DFT-r2SCAN predicts that monoclinic Ca2 O12 Se2 Si1 Ti1 in C2, No. 5 (remark: doubtful) has a hole mass (harmonic mean over directions) of 3.355 m_e.
MVS gives the neutral yttrium vacancy (5-fold site) in rhombohedral N1 S3 Se3 Y8 in R-3m, No. 166 (30-atom supercell) a density of states within about 0.4 eV of the Fermi level of 0.377 states/eV per atom.
DFT-HSE06 gives a neutral Nb-on-Ni antisite in Nb2Ni3Si in P63/mmc (36-atom cell, from the pure elements) (remark: doubtful: it includes the strain energy of another functional's geometry) a formation energy of 0.09 eV.
PBEsol+DMFT predicts that the neutral cobalt vacancy in tetragonal Co1 Fe7 in I4/mmm, No. 139 (32-atom supercell) has a largest lasting moment of a d shell in the paramagnet of 2.092 μB and a largest instantaneous moment of a d shell of 2.532 μB.
AM05 gives a tetragonal platinum silicide(101) slab in I4/mcm, No. 140 (film thickness 8.0 Å) a density of states within about 0.2 eV of the Fermi level of 0.472 states/eV per atom.
DFT-HSE06 predicts that the neutral zinc vacancy in tetragonal Ag2 As1 S4 Zn1 in I-4, No. 82 (pure-element reservoirs, 32-atom supercell) (remark: doubtful: it includes the strain energy of another functional's geometry) has a formation energy of 0.82 eV.
DFT-PBEsol gives a (001)-oriented film of Sc1 Si1 Ti1 (about 7 Å thick, orientation given in the ordered crystal's axes, with zirconium in place of the outermost scandium) a work function of 3.27 eV.
HSE12s predicts that antimony substituting for arsenic in ThCr2Si2-type SrRh2As2 (sublattice concentration 1/10) has a density of states within about 0.4 eV of the Fermi level of 0.422 states/eV per atom.